Calculated properties

triclinic KMoS2 (P-1, #2) by DFT-r2SCAN → net magnetic moment μ 0.00 μ_B/atom
HfV2 (I41/amd) by DFT-r2SCAN → net magnetic moment μ 0.00 μ_B/atom
tetragonal NbBeSi (P4/nmm, #129) by DFT-r2SCAN → net magnetic moment μ 0.00 μ_B/atom
cubic Rb2Sn2S3 (I213, #199) by r2SCAN+rVV10 → net magnetic moment μ 0.00 μ_B/atom
monoclinic Tl4YAgTe4 (P21/m, #11) by r2SCAN+rVV10 → net magnetic moment μ 0.00 μ_B/atom
LiCuAuSn (P-3m1) by DFT-r2SCAN → net magnetic moment μ 0.00 μ_B/atom
trigonal KNaSO4 (P3m1, #156) by DFT-HSE06 → net magnetic moment μ 0.00 μ_B/atom
monoclinic FeTaTe3 (P21/m, #11) by r2SCAN+rVV10 → net magnetic moment μ 0.00 μ_B/atom
orthorhombic Cs2CaBr4 (Pbam, #55) by r2SCAN+rVV10 → net magnetic moment μ 0.00 μ_B/atom
CaGaO(BO3) (Ccc2) by DFT-r2SCAN → net magnetic moment μ 0.00 μ_B/atom
YCd4O(BO3)3 (Cm) by DFT-HSE06 → net magnetic moment μ 0.00 μ_B/atom
Ho6OsAu2 (P-62m) by DFT-r2SCAN (remark: 4f moments left out) → net magnetic moment μ 0.00 μ_B/atom
monoclinic CsHg5Cl11 (C2/m, #12) by DFT-PBE → net magnetic moment μ 0.00 μ_B/atom
rhombohedral Hf2Ti7C6 (R-3, #148) by DFT-r2SCAN → net magnetic moment μ 0.00 μ_B/atom
orthorhombic barium bismuth oxide (BaBiO3) (Imma, #74) by DFT-r2SCAN → net magnetic moment μ 0.00 μ_B/atom
cubic NaCaAl4 (F-43m, #216) by DFT-PBE → net magnetic moment μ 0.00 μ_B/atom
monoclinic Li7VF9 (Cm, #8) by r2SCAN+U → net magnetic moment μ 0.00 μ_B/atom
hexagonal disilver selenide (Ag2Se) (P63/m, #176) by DFT-r2SCAN → net magnetic moment μ 0.00 μ_B/atom
tetragonal K2BaSn4 (I41md, #109) by DFT-PBE → net magnetic moment μ 0.00 μ_B/atom
wurtz-stannite Li2CdGeS4 by DFT-PBE → net magnetic moment μ 0.00 μ_B/atom
TiTaRe (I4mm) by DFT-r2SCAN → net magnetic moment μ 0.00 μ_B/atom
tetragonal disodium selenide (Na2Se) (I41/acd, #142) by r2SCAN+rVV10 → net magnetic moment μ 0.00 μ_B/atom
tetragonal CsTiF4 (P4/nmm, #129) by r2SCAN+U → net magnetic moment μ 0.00 μ_B/atom
orthorhombic AgScZrSe4 (Imma, #74) by DFT-PBE → net magnetic moment μ 0.00 μ_B/atom
cubic Ni20AlB14 (Fm-3m, #225) by DFT-r2SCAN → net magnetic moment μ 0.00 μ_B/atom
tetragonal CoRuP (P4/nmm, #129) by r2SCAN+rVV10 → net magnetic moment μ 0.00 μ_B/atom
RbNi(SO4)2 (P-3) by r2SCAN+U → net magnetic moment μ 0.00 μ_B/atom
ScOs2O6 (P21/m) by DFT-r2SCAN (remark: the magnetic order is undecided) → net magnetic moment μ 0.05 μ_B/atom
rhombohedral thallium tin triiodide (TlSnI3) (R3c, #161) by DFT-r2SCAN → net magnetic moment μ 0.00 μ_B/atom
KBiTi2O6 (Pmma) by DFT-PBEsol → net magnetic moment μ 0.00 μ_B/atom
orthorhombic NaLaVO4 (Cmcm, #63) by r2SCAN+U → net magnetic moment μ 0.00 μ_B/atom
tetragonal bismuth thioiodide (BiSI) (I41md, #109) by r2SCAN+rVV10 → net magnetic moment μ 0.00 μ_B/atom